Simulation summary

free pair of neutral sodium and rhodium atoms, lowest state identified, spin-unrestricted SCF | scalar-relativistic r2SCAN | number of excess majority-spin electrons at a distance of 0.2 Å 2 | number of excess majority-spin electrons at a distance of 0.25 Å 2 | number of excess majority-spin electrons at a distance of 0.3 Å 0.00 | number of excess majority-spin electrons at a distance of 0.35 Å 0.00 | number of excess majority-spin electrons at a distance of 0.4 Å 0.00 | number of excess majority-spin electrons at a distance of 0.45 Å 0.00
non-crystalline InGaZnO4 formed by cooling at 3 kelvin per picosecond, O atom (neighbours Ga at 1.84 Å (which has 4 O), Ga at 1.91 Å (5 O), Zn at 2.09 Å (4 O), In at 2.65 Å (6 O); 2.54 Å from the defect) at interstitial H (charge -1; as H on metal; nearest metals Zn at 1.8 Å, Zn at 2.0 Å, Ga at 2.0 Å, Ga at 2.8 Å and Zn at 3.1 Å) | HSE06 ΔSCF on r2SCAN geometries (remark: not checked against measurements; a learned potential made the glass; usually not the lowest form at this charge; without the cell's charged background, about 0.2 eV higher per unit of positive charge) | O 1s core-level binding energy shift relative to the O average in the defect-free film -0.56 eV